Calculated properties

Compound	Space group	Theory	Mean vibrational wavenumber of the Zr sublattice [1/cm]	Mean vibrational wavenumber of the N sublattice [1/cm]	Mean vibrational wavenumber of the Br sublattice [1/cm]
ZrNBr	Pmmn	r²SCAN+rVV10	213	538	110